Calculations on LaMg11Ni [C2/m] with r²SCAN yield a 450 nm reflectance of 68 %, a 550 nm reflectance of 72 %, a 633 nm reflectance of 74 % and a 650 nm reflectance of 74 %.